First-principles data

## α-cristobalite SiO2(101) with 4.9 F per nm², etch step (*O)3SiF + HF(g) + HF(g) → (*O)2SiF2 + *OH + HF(g) (HF breaking the Si-O back bond, with a second HF as the proton's relay), 1.63 nm² cell
HSE06-D3(BJ)//r2SCAN+rVV10 results
remark: not checked against measurements
ΔE_ads of the co-adsorbed reactant pair (negative if favorable): -0.60 eV
net energy change from isolated reactants to isolated products: 0.19 eV
energy of reaction for the most favourable site examined, with reactants and products at infinite separation: -0.25 eV
energy of reaction from infinitely separated reactants to surface-bound products prior to desorption: -0.11 eV

## Ir(C2H4)Cl2 adsorbed on the Ir(111) surface
rev-vdW-DF2 results
remark: some starts fell apart, so it may be short-lived
Bader charge on the adsorbate (net): -0.21 e
Δφ on adsorption at 1.03 nm² per adsorbate: -0.75 eV
highest unscaled harmonic adsorbate frequency ω_max: 3108 1/cm

## Y single atom on pristine 1T-phase TiS2 monolayer, free-standing
rev-vdW-DF2 on r2SCAN+rVV10 geometries results
remark: not checked against measurements
energy barrier for passing through the monolayer from the landing site: 3.17 eV

## an extra Cu atom in amorphous ZrB2, relaxed from the largest voids, mean over sites
r²SCAN results
remark: not checked against measurements; a learned potential made the glass
solution energy relative to bulk Cu: 0.12 eV

## rutile TiO2 with 1 Ti replaced by Nd and 1 interstitial hydrogen in a supercell of 8 formula units, energetically most favorable arrangement found, stress-free (P1), referred to the ideal rutile cell with a ≤ b
GGA-PBEsol results
remark: not checked against measurements; the rutile cell is partly reconstructed; the cell is polar, so this may be a frozen ferroelectric's response; undoped rutile TiO2 comes out much too soft; includes local shifts around the defects
ionic polarization P_ion (nominal charges): 24.5 μC/cm²

## free-standing Hf0.5Zr0.5O2 slab (parent phase: monoclinic P21/c, orientation: (110), cation layers: 8), Hf and Zr ordered on alternate planes, bare slab biaxially strained by -1.5%
r2SCAN+rVV10 results
remark: not checked against measurements
average cation Bader charge in cation layer 7 (counted from the surface with the higher vacuum level): 2.64 e
average cation Bader charge in cation layer 8 (counted from the surface with the higher vacuum level): 2.58 e

## monoclinic ZrO2 (P21/c), C on O's site next to interstitial H, charge 0, spin 1/2, on the O site with 3 Zr at a mean 2.09 Å, about C1 symmetry, nucleus: Zr with 6 O at 2.10 to 2.24 Å, 1 C at 2.21 Å and 1 H at 2.25 Å, 2.21 Å from the atom with the most spin
HSE results
remark: this charge is never the stable one; the isotropic part is numerically unsure by about 3 MHz; the isotropic part lacks core polarization
⁹¹Zr isotropic hyperfine coupling constant: -22.0 MHz

## Si(100)-(2×1) passivated with one H per dimer atom (two per dimer), etch step (*Si)2(*SiH)SiF + HCl(g) → (*Si)(*SiH)SiClF + *SiH (HCl breaking the Si-Si back bond), surface unit cell of 1.18 nm²
HSE06-D3(BJ)//r2SCAN+rVV10 results
remark: not checked against measurements
E_ads of the reactant prior to reaction (more negative = stronger binding): -0.30 eV
reaction energy ΔEr from the isolated reactants to the product: -0.38 eV

## amorphous TiO2 with 4.1 OH/nm², reaction [C6H6N]* + Ru(tmm)(CO)3 → [C6H6N]Ru(tmm)(CO)2* + CO (Ru(tmm)(CO)3 = tricarbonyl(trimethylenemethane)ruthenium) at a full inhibitor layer of aniline (bound by aniline + OH* → C6H6N* + H2O; 2.7 per nm²), 1.46 nm² surface unit cell
optB88-vdW//r2SCAN+rVV10 results
remark: not checked against measurements; one patch of a glass that a learned potential made
reaction energy from the separated reactants to the adsorbed products: -0.37 eV

## hydroxylated m-HfO2(-111) surface (OH coverage: 2.3 nm⁻² terminal, 2.3 nm⁻² bridging), band of the O-H stretch of hydrogen-bonded OH bonded to two Hf (one mode per cell) at the reacting site after the step O-H* + O-HfCl3* → (O)2HfCl2* + HCl (earlier: HfCl4 binds at O-H and loses Cl as HCl), 1.3 nm² supercell
r2SCAN+rVV10 results
remark: not checked against measurements; the product may have lower forms
IIR per cell (E ⊥ surface): 27 km/mol

## H adsorbed on a freestanding WSe2 monolayer, coverage of 0.66 × 10¹⁴ cm⁻²
r2SCAN+rVV10 results
Bader charge on the adsorbate (net, positive for electron loss): -0.35 e
adsorption-induced change in vacuum level, ΔE_vac: 0.00 eV
absolute net spin population of the adsorbate from Hirshfeld analysis: 0.02 μ_B

## bare W(110) substrate, ordered monolayer of the alkyne C14H26 (R-C≡CH → RCC* + ½ H2, R = dodecyl), 1-molecule cell, 4.72 molecules/nm²
rev-vdW-DF2 results
remark: not checked against measurements
monolayer formation energy per molecule from the uncoated substrate and the vapor (negative values favorable): -4.63 eV
ΔE_rxn per unit area (vs uncoated surface + gas, negative if exothermic): -21.8 eV/nm²
WF of the uncoated surface: 5.07 eV

## α-molybdenum disilicide (I4/mmm), P_{Mo}
r²SCAN results
remark: not checked against measurements
lowest principal value of the force dipole tensor (positive when it dilates the crystal): 0.0 eV
intermediate eigenvalue of the elastic dipole tensor (positive for lattice expansion): 13.0 eV
largest principal value of the elastic dipole tensor (positive for lattice expansion): 15.6 eV

## clean monoclinic WO3(001), ordered monolayer of the thiol C6H6S (R-SH → RS* + H*, R = phenyl, H* on a surface anion), 1-molecule cell, 1.84 molecules/nm²
r2SCAN+rVV10 on rev-vdW-DF2 geometries results
remark: this kind of calculation missed its lab check; such changes were mostly too negative; protons moved, so the layer isn't quite the equation's product
work function shift relative to the uncoated surface, from the vacuum potential step in the absence of band bending: -1.20 eV

## *HCO → *CO + *H over Rh(111)
optB88-vdW//rev-vdW-DF2 results
remark: not checked against measurements
ΔE_rxn (species adsorbed separately): -1.01 eV

## perovskite phase of PbSnO3, R3c, stress-free
GGA-PBEsol results
remark: not checked against measurements
lowest optical phonon frequency at q = 0 (20-atom cell, no non-analytic correction): 54 1/cm
frequency of the highest zone-center optical mode (20 atoms per cell, no LO/TO splitting): 707 1/cm